DFT results

PET-OMat-S (machine-learned potential) run on orthorhombic ZrSiC2 (Pmc21) (remark: doubtful: the cell and its end members may not have kept one structure) finished: mixing energy relative to SiC and ZrC in the P63mc structure = 326.6 meV atom⁻¹